Calculated properties

Within HSE06+D3(BJ)//r2SCAN+rVV10, a supported Fe_6 cluster on bare MgO(100) (lowest-energy structure found, unreacted with the surface) (remark: the same calculation in r2SCAN+rVV10 missed its lab check; a larger cell may hold a lower, longer shape) is found to have an E_4 + E_2 − EN (adsorbed clusters, N the total number of atoms) of 2.14 eV.